{"formula": "Hf4CN2", "sg": "I4/mmm", "case": "(100) surface, 8.9 Å film", "xc": "PET-OMat-S (machine-learned potential)", "surface energy [J/m2]": 1.56}